Q: What does DFT-HSE06 give for Pb4Se2STe [No. 65] (remark: doubtful: the cell and its end members may not have kept one structure)?
A: The E_mix (ref. Pb4Se3Te and Pb4S3Te, both Cmmm) is -7.528 meV per atom.